Calculated properties

Calculations on interstitial carbon near the interface between amorphous HfO₂ and the underlying amorphous InGaZn₄O₇ (1.1 Å into the amorphous InGaZn4O7 from interface 2, bonded to 3 O at charge +4, bonded to 1 In + 2 O at charge 0) with hybrid DFT (HSE06) (remark: one site in one model; a metastable level; the glass itself may hold the carrier; its depth differs with its charge; this method missed its lab check) yield a +3/+2 CTL referenced to the VBM of amorphous InGaZn₄O₇ of 2.07 eV, an energy from the +3/+2 transition level up to the amorphous InGaZn₄O₇ CBM of 0.40 eV, a +3/+2 CTL referenced to the VBM of amorphous HfO₂ of 2.10 eV and an energy from the +3/+2 transition level up to the amorphous HfO₂ CBM of 3.46 eV.